PET-OMat-S (machine-learned potential) gives hexagonal TiNiGe (titanium nickel germanide) (space group P-62m, No. 189) a G_Hill of 70.51 GPa, a Hill-averaged Young's modulus of 183.4 GPa, a C11 of 235.7 GPa, a C12 of 101.6 GPa, a C13 of 124.4 GPa and a C33 of 204.9 GPa. DFT (r2SCAN) gives IrAsTe (space group P213) a G_Hill of 102.4 GPa, a Hill-averaged Young's modulus of 251.0 GPa, a C11 of 327.2 GPa, a C12 of 65.53 GPa and a C44 of 86.81 GPa. MACE-MPA-0 (machine-learned potential) gives orthorhombic PtBiTe (platinum bismuth telluride) (space group Pmn21, No. 31) a G_Hill of 25.76 GPa, a Hill-averaged Young's modulus of 69.97 GPa, a Poisson's ratio (Hill) of 0.358, a v_L (polycrystal) of 3.263 km/s, a speed of sound (shear waves, polycrystal) of 1.535 km/s and a θ_D from elastic constants of 171.6 K. SevenNet-0 (machine-learned potential) predicts that rhombohedral NaBiZr2O6 (sodium bismuth zirconium oxide) (space group R3, No. 146) has a G_Hill of 53.54 GPa, a Hill-averaged Young's modulus of 135.8 GPa, a C11 of 188.7 GPa, a C12 of 77.34 GPa, a C13 of 56.00 GPa and a C33 of 138.3 GPa. hybrid DFT (HSE06) gives Mn2VAl3 (space group P4/mmm) (remark: doubtful) a G_Hill of 81.18 GPa, a Hill-averaged Young's modulus of 191.3 GPa, a C11 of 238.5 GPa, a C12 of 10.59 GPa, a C13 of 51.45 GPa and a C33 of 187.9 GPa. PET-MAD-S 1.6 (machine-learned potential) gives Cs2AcLaS4 (space group P2/m) a G_Hill of 23.95 GPa, a Hill-averaged Young's modulus of 60.06 GPa, a Poisson's ratio (Hill) of 0.254, a v_L (polycrystal) of 3.924 km/s, a speed of sound (shear waves, polycrystal) of 2.253 km/s and a θ_D from elastic constants of 231.3 K. PET-OMat-S (machine-learned potential) predicts that Rh3AuAl4 (space group P4/mmm) has a G_Hill of 64.81 GPa, a Hill-averaged Young's modulus of 171.5 GPa, a C11 of 270.8 GPa, a C12 of 106.5 GPa, a C13 of 123.7 GPa and a C33 of 208.9 GPa. PET-MAD-S 1.6 (machine-learned potential) predicts that cubic IrPTe (space group P213, No. 198) has a G_Hill of 100.3 GPa, a Hill-averaged Young's modulus of 244.6 GPa, a C11 of 308.9 GPa, a C12 of 63.15 GPa, a C44 of 87.57 GPa and a Poisson's ratio (Hill) of 0.219. PET-OMat-S (machine-learned potential) predicts that orthorhombic Pd4Sn intermetallic (space group Cmmm, No. 65) has a G_Hill of 37.83 GPa, a Hill-averaged Young's modulus of 103.5 GPa, a Poisson's ratio (Hill) of 0.368, a v_L (polycrystal) of 4.231 km/s, a speed of sound (shear waves, polycrystal) of 1.935 km/s and a θ_D from elastic constants of 248.2 K. MACE-MPA-0 (machine-learned potential) predicts that monoclinic Ca2AlGaSb2O10 (space group C2, No. 5) (remark: doubtful: the cell is unstable against strain in DFT) has a G_Hill of 47.33 GPa, a Hill-averaged Young's modulus of 123.1 GPa, a Poisson's ratio (Hill) of 0.301, a v_L (polycrystal) of 6.006 km/s, a speed of sound (shear waves, polycrystal) of 3.206 km/s and a θ_D from elastic constants of 452.6 K. BEEF-vdW predicts that tetragonal LuInV2O8 (lutetium indium vanadium oxide) (space group I-4, No. 82) has a G_Hill of 46.69 GPa, a Hill-averaged Young's modulus of 125.7 GPa, a maximum zone-centre vibrational frequency of the computational cell of 790.2 1/cm, a Poisson's ratio (Hill) of 0.346, a v_L (polycrystal) of 5.682 km/s and a speed of sound (shear waves, polycrystal) of 2.755 km/s. PET-MAD-S 1.6 (machine-learned potential) predicts that rhombohedral BeCd4Se5 (beryllium cadmium selenide) (space group R3m, No. 160) has a G_Hill of 16.52 GPa, a Hill-averaged Young's modulus of 44.74 GPa, a C11 of 69.44 GPa, a C12 of 39.90 GPa, a C13 of 35.85 GPa and a C33 of 101.7 GPa.